## aqueous cleavage of the In-O bond of In(OH)2(H2O)-OSn(OH)3 (a cluster model of an oxide of In, Ga, Zn or Sn, such as IGZO or ITO) by HF with H3O⁺, pathway with the new ligand coordinating to the metal first, 3 additional explicit waters, preformed etchant complex at 1 mol/L
ωB97M-V/C-PCM//B3LYP-D4 results
remark: this method missed its lab check; the metal has fewer neighbors than in many solids, so may react far more easily than its film; the metal may hold too few waters; ωB97M-V's barriers on metals are below measured ones; forms with a further bridge, which can be much lower, were left out
effective activation Gibbs energy at 25 °C (maximum rise above the lowest preceding minimum, reactants included): 71.1 kJ/mol
decadic logarithm of the Eyring–Polanyi rate per bond in s⁻¹ at 25 °C with the pre-formed etchant complex at 1 mol dm⁻³: 0.3

## W at an Ru site in a-Ru70Ta30, site-averaged
PBEsol on r2SCAN geometries results
remark: not checked against measurements; a learned potential made the glass
energy of substitution with W and Ru chemical potentials taken from the bulk elements: 0.40 eV

## gas-phase reaction SiHF3 → SiF3 + H
a collision-limit estimate on ωB97M-V//PBE0-D3(BJ) results
remark: not checked against measurements
upper bound on log10(k∞/s⁻¹) at 200 °C: -29.7
upper bound on log10(k∞/s⁻¹) at 300 °C: -21.6
upper bound on log10(k∞/s⁻¹) at 400 °C: -15.8

## InGaZnO4 (amorphous), O atom (bonded to 2 In and 1 Zn; 2.48 Å from the defect) at an O vacancy holding two H (charge +2; as one H on metal and a hydroxyl; the missing O was bonded to 2 In and 1 Ga; nearest metals Ga at 1.8 Å, In at 2.1 Å, In at 3.0 Å, Ga at 3.7 Å and Ga at 3.7 Å)
DFT (r2SCAN) results
remark: not checked against measurements; a learned potential made the glass; without the cell's charged background, about 0.2 eV higher per unit of positive charge; with the core hole its sign may differ
initial-state O 1s core-level binding energy shift relative to the O average in the defect-free film: -0.12 eV
initial-state oxygen 1s core-electron binding energy minus that of the same atom without the defect: 0.50 eV